Calculated properties

| Crystal | Symmetry | System | Theory | Calculated bandgap energy [eV] |
|---|---|---|---|---|
| half-Heusler TiCoAs | F-43m | - | r2SCAN | 1.4 |
| BaSr2RuSb2O6 | P3m1 | - | PBEsol | 0.0 |
| cubic caesium hexachlororuthenate(IV) | Fm-3m | (1 1 0) surface, film thickness 10.7 Å | r2SCAN | 0.2 |
| SnGeN2 | Ima2 | - | DD-RSH-CAM | 1.4 |
| cubic IrRhZnGa | F-43m | - | HSE12 | 0.0 |
| tetragonal FeCoNi3 | I4mm | - | r2SCAN+rVV10 | 0.0 |
| tetragonal HfVAu4 | P4/mmm | (1 1 0) surface, film thickness 9.8 Å | PBEsol | 0.0 |
| Ti2RuSi2 | P4/mbm | - | N12 | 0.0 |